DFT results

a learned potential, Reuss's bound at 300 K, on a structure that the potential relaxed and DFT didn't run on orthorhombic VO (space group No. 59) finished: KR (300 K, MLIP) = 172.9 GPa